formula & space group & method & result \\
\hline
CdMg2O3 & P-3m1 & hybrid DFT (HSE06) & electron complexity factor (HSE06) 1; smallest principal electron effective mass (HSE06) 0.31 mₑ; maximum eigenvalue of the electron effective mass tensor at the HSE06 level 0.34 mₑ; assured HSE06 conduction-band complexity factor 1; assured conduction-band density of states effective mass at the HSE06 level 0.33 mₑ; smallest vertical energy difference, up to 5 eV, between the electron band and the next band near the conduction band edge in HSE06 3.82 eV \\
Ga2Sr3O6 & I4/mmm & hybrid DFT (HSE06) & electron complexity factor (HSE06) 1.1; smallest principal electron effective mass (HSE06) 0.32 mₑ; maximum eigenvalue of the electron effective mass tensor at the HSE06 level 0.92 mₑ; min[E_CB2(k) − E_CB1(k)] for k near the CBM (HSE06) 1.54 eV; assured HSE06 conduction-band complexity factor 1.1; assured conduction-band density of states effective mass at the HSE06 level 0.43 mₑ \\
Bi2Te2O7 & C2/m & hybrid DFT (HSE06) & electron complexity factor (HSE06) 1.1; smallest principal electron effective mass (HSE06) 0.86 mₑ; maximum eigenvalue of the electron effective mass tensor at the HSE06 level 1.65 mₑ; min[E_CB2(k) − E_CB1(k)] for k near the CBM (HSE06) 0.11 eV; assured HSE06 conduction-band complexity factor 1.1; assured conduction-band density of states effective mass at the HSE06 level 1.25 mₑ \\
V3InO9 & P2_1/m & hybrid DFT (HSE06) & electron complexity factor (HSE06) 6.5; smallest principal electron effective mass (HSE06) 0.50 mₑ; maximum eigenvalue of the electron effective mass tensor at the HSE06 level 42.43 mₑ; min[E_CB2(k) − E_CB1(k)] for k near the CBM (HSE06) 0.42 eV; assured HSE06 conduction-band complexity factor 3.3; assured conduction-band density of states effective mass at the HSE06 level 2.91 mₑ \\
zircon-type ScVO4 & I41/amd & hybrid DFT (HSE06) & electron complexity factor (HSE06) 1; smallest principal electron effective mass (HSE06) 0.85 mₑ; maximum eigenvalue of the electron effective mass tensor at the HSE06 level 1.25 mₑ; min[E_CB2(k) − E_CB1(k)] for k near the CBM (HSE06) 0.88 eV; assured HSE06 conduction-band complexity factor 1; assured conduction-band density of states effective mass at the HSE06 level 1.07 mₑ \\
Sn6SiO8 & F-43m & hybrid DFT (HSE06) & electron complexity factor (HSE06) 3.9; smallest principal electron effective mass (HSE06) 0.49 mₑ; maximum eigenvalue of the electron effective mass tensor at the HSE06 level 0.49 mₑ; min[E_CB2(k) − E_CB1(k)] for k near the CBM (HSE06) 1.15 eV; assured HSE06 conduction-band complexity factor 3.9; assured conduction-band density of states effective mass at the HSE06 level 1.21 mₑ \\
GaScO3 & P6_3cm & hybrid DFT (HSE06) & electron complexity factor (HSE06) 1; smallest principal electron effective mass (HSE06) 0.42 mₑ; maximum eigenvalue of the electron effective mass tensor at the HSE06 level 0.49 mₑ; min[E_CB2(k) − E_CB1(k)] for k near the CBM (HSE06) 0.92 eV; assured HSE06 conduction-band complexity factor 1; assured conduction-band density of states effective mass at the HSE06 level 0.43 mₑ \\
Y3AlO6 & Cmc21 & hybrid DFT (HSE06) & electron complexity factor (HSE06) 0.9; smallest principal electron effective mass (HSE06) 0.46 mₑ; maximum eigenvalue of the electron effective mass tensor at the HSE06 level 0.78 mₑ; min[E_CB2(k) − E_CB1(k)] for k near the CBM (HSE06) 0.43 eV; assured HSE06 conduction-band complexity factor 0.9; assured conduction-band density of states effective mass at the HSE06 level 0.56 mₑ \\
tetragonal zircon VBiO4 & - & hybrid DFT (HSE06) & electron complexity factor (HSE06) 6.2; smallest principal electron effective mass (HSE06) 0.56 mₑ; maximum eigenvalue of the electron effective mass tensor at the HSE06 level 4.86 mₑ; min[E_CB2(k) − E_CB1(k)] for k near the CBM (HSE06) 0.34 eV; assured HSE06 conduction-band complexity factor 5.9; assured conduction-band density of states effective mass at the HSE06 level 4.05 mₑ \\
BaNb2O6 & Pmma & hybrid DFT (HSE06) & electron complexity factor (HSE06) 5.2; smallest principal electron effective mass (HSE06) 0.30 mₑ; maximum eigenvalue of the electron effective mass tensor at the HSE06 level 22.74 mₑ; min[E_CB2(k) − E_CB1(k)] for k near the CBM (HSE06) 0.00 eV; assured HSE06 conduction-band complexity factor 5.2; assured conduction-band density of states effective mass at the HSE06 level 1.97 mₑ \\
Lu3SbO7 & Cmcm & hybrid DFT (HSE06) & electron complexity factor (HSE06) 1; smallest principal electron effective mass (HSE06) 0.43 mₑ; maximum eigenvalue of the electron effective mass tensor at the HSE06 level 0.45 mₑ; min[E_CB2(k) − E_CB1(k)] for k near the CBM (HSE06) 1.83 eV; assured HSE06 conduction-band complexity factor 1; assured conduction-band density of states effective mass at the HSE06 level 0.43 mₑ \\
tri-α-PbO2-type Ta2ZnO6 & - & hybrid DFT (HSE06) & electron complexity factor (HSE06) 2.7; smallest principal electron effective mass (HSE06) 0.89 mₑ; min[E_CB2(k) − E_CB1(k)] for k near the CBM (HSE06) 0.00 eV; assured HSE06 conduction-band complexity factor 2.7; assured conduction-band density of states effective mass at the HSE06 level 3.73 mₑ; smallest vertical energy difference, up to 5 eV, between the electron band and the next band near the conduction band edge in HSE06 0.00 eV \\
CrSrO4 & P2_1/c & hybrid DFT (HSE06) & electron complexity factor (HSE06) 3.4; smallest principal electron effective mass (HSE06) 6.95 mₑ; maximum eigenvalue of the electron effective mass tensor at the HSE06 level 14.1 mₑ; min[E_CB2(k) − E_CB1(k)] for k near the CBM (HSE06) 0.00 eV; assured HSE06 conduction-band complexity factor 3.4; assured conduction-band density of states effective mass at the HSE06 level 13.11 mₑ \\
In2ZnGeN4 & I-42m & hybrid DFT (HSE06) & electron complexity factor (HSE06) 0.9; smallest principal electron effective mass (HSE06) 0.14 mₑ; maximum eigenvalue of the electron effective mass tensor at the HSE06 level 0.15 mₑ; min[E_CB2(k) − E_CB1(k)] for k near the CBM (HSE06) 2.78 eV; assured HSE06 conduction-band complexity factor 0.9; assured conduction-band density of states effective mass at the HSE06 level 0.14 mₑ \\
Ba4MgSi2N6 & Fddd & hybrid DFT (HSE06) & electron complexity factor (HSE06) 2.5; smallest principal electron effective mass (HSE06) 0.56 mₑ; maximum eigenvalue of the electron effective mass tensor at the HSE06 level 1.87 mₑ; min[E_CB2(k) − E_CB1(k)] for k near the CBM (HSE06) 0.35 eV; assured HSE06 conduction-band complexity factor 2.5; assured conduction-band density of states effective mass at the HSE06 level 1.54 mₑ \\
In2O3 & Pnma & hybrid DFT (HSE06) & electron complexity factor (HSE06) 1; smallest principal electron effective mass (HSE06) 0.16 mₑ; maximum eigenvalue of the electron effective mass tensor at the HSE06 level 0.19 mₑ; min[E_CB2(k) − E_CB1(k)] for k near the CBM (HSE06) 1.84 eV; assured HSE06 conduction-band complexity factor 1; assured conduction-band density of states effective mass at the HSE06 level 0.17 mₑ \\